Calculated properties

| crystal | symmetry | theory | result |
|---|---|---|---|
| Mg3K2CsH9 | R-3m | r2SCAN | m_e* in the ab plane 0.40 m_0; electron effective mass along [001] 0.52 m_0 |
| Nd2CeCs3S6 | C2/m | r2SCAN+rVV10 | electron effective mass along [010] 0.53 m_0; electron effective mass along the a axis 0.54 m_0; m_e* (⊥ ab) 0.63 m_0 |
| HoTlTe2 | R-3m | r2SCAN+rVV10 | m_e* in the ab plane 0.38 m_0; electron effective mass along [001] 4.5 m_0 |
| Nb2Co2GaBi | I-42d | r2SCAN | m_e* in the ab plane 1.3 m_0; electron effective mass along [001] 1.4 m_0 |
| Al2Mg5Ca6Si11O36 | P1 | r2SCAN | m_e* at 18° from [111] 0.43 m_0; m_e* at 3° from [1−10] 0.48 m_0; m_e* at 10° from [11−1] 0.50 m_0 |
| CuAl2(SeO3)4 | P21/c | r2SCAN+rVV10 | electron effective mass along [010] 44 m_0 |
| IrNiNaF6 | P-31c | r2SCAN+U | m_e* in the ab plane 3.6 m_0; electron effective mass along [001] 4.0 m_0 |
| IrPTe | Pbca | r2SCAN | electron effective mass along [001] 0.28 m_0; electron effective mass along [010] 0.75 m_0; electron effective mass along the a axis 0.86 m_0 |
| UAcLiO5 | C2/c | r2SCAN | electron effective mass along [001] 14 m_0 |
| Bi4MgP8O28 | P1 | r2SCAN | m_n* at 5° to the bc-plane normal 31 m_0; conduction-band effective mass at 5° to the b direction 45 m_0 |
| OsGd4Cl4 | C2/c | r2SCAN+rVV10 | electron effective mass m_e* at 2° from the (001) normal 2.0 m_0; effective electron mass at 2° to the a direction 15 m_0; electron effective mass along [010] 36 m_0 |
| C16H14F3N5O | P2_1 | r2SCAN+rVV10 | electron effective mass along [010] 28 m_0; electron effective mass along the a axis 47 m_0 |
| RuNiCsCl6 | P312 | r2SCAN+U+rVV10 | m_e* in the ab plane 25 m_0; electron effective mass along [001] 33 m_0 |
| SrMgC2O6 | R-3 | r2SCAN | m_e* in the ab plane 1.3 m_0; electron effective mass along [001] 2.4 m_0 |
| PaAgTl2S4 | P2/m | r2SCAN+rVV10 | electron effective mass m_e* at 10° from the (001) normal 1.2 m_0; effective electron mass at 10° to the a direction 2.5 m_0; electron effective mass along [010] 3.7 m_0 |
| C13H9Fe2NO6S | P-1 | r2SCAN+rVV10 | conduction-band effective mass at 8° to the b direction 5.4 m_0; m_n* at 26° to the bc-plane normal 17 m_0 |
| Cu3In3Ta2S8 | C2 | r2SCAN | electron effective mass along [010] 1.4 m_0; m_n* at 8° to the bc-plane normal 3.5 m_0; effective mass of electrons at an angle of 8° to the crystallographic c axis 8.1 m_0 |
| Al4BaSe7 | Pc | r2SCAN+rVV10 | electron effective mass m_e* at 3° from the (001) normal 0.39 m_0; effective electron mass at 3° to the a direction 0.43 m_0; electron effective mass along [010] 0.59 m_0 |
| V2ZrMnO6 | P1 | r2SCAN+U | m_n* at 20° to the bc-plane normal 3.7 m_0; conduction-band effective mass along the [1−1−1] axis 7.2 m_0; m_e* at 11° from [01−1] 13 m_0 |
| SrNiP2O7 | P21/c | r2SCAN+U | electron effective mass along the a axis 3.3 m_0 |
| α-hafnium oxyphosphate | - | r2SCAN | m_n* at 2° to the bc-plane normal 1.1 m_0; electron effective mass along [010] 1.3 m_0; effective mass of electrons at an angle of 2° to the crystallographic c axis 16 m_0 |
| perovskite cadmium metastannate | - | r2SCAN | electron effective mass along [010] 0.19 m_0; electron effective mass along the a axis 0.20 m_0; electron effective mass along [001] 0.20 m_0 |
| tristrontium phosphate | Cmce | r2SCAN | electron effective mass along the a axis 0.49 m_0; electron effective mass along [001] 0.52 m_0; electron effective mass along [010] 0.52 m_0 |
| PaMgLiS4 | Imma | r2SCAN | electron effective mass along [010] 3.1 m_0; electron effective mass along the a axis 7.7 m_0 |
| C12H13F3N2O4 | P2_1 | r2SCAN+rVV10 | electron effective mass along [010] 4.0 m_0; electron effective mass along the a axis 7.4 m_0 |
| Bi3KO4Cl2 | Amm2 | r2SCAN | electron effective mass along the a axis 0.40 m_0; electron effective mass along [010] 0.41 m_0; electron effective mass along [001] 21 m_0 |
| gadolinium oxyselenide | P6_3/mmc | r2SCAN | m_e* in the ab plane 0.87 m_0; electron effective mass along [001] 0.93 m_0 |
| LiGaPaCl6 | P-31c | r2SCAN+rVV10 | m_e* in the ab plane 35 m_0; electron effective mass along [001] 40 m_0 |
| GdSiTe3 | R-3 | r2SCAN+rVV10 | m_e* in the ab plane 0.47 m_0; electron effective mass along [001] 36 m_0 |
| GaBa2LiO4 | P2_1/m | r2SCAN | effective mass of electrons at an angle of 3° to the crystallographic c axis 0.50 m_0; m_n* at 3° to the bc-plane normal 0.84 m_0; electron effective mass along [010] 2.0 m_0 |
| C12H17NO3 | P-1 | r2SCAN+rVV10 | m_e* at 3° from [110] 7.1 m_0 |
| praseodymium oxytelluride | I4/mmm | r2SCAN | m_e* in the ab plane 2.5 m_0; electron effective mass along [001] 7.2 m_0 |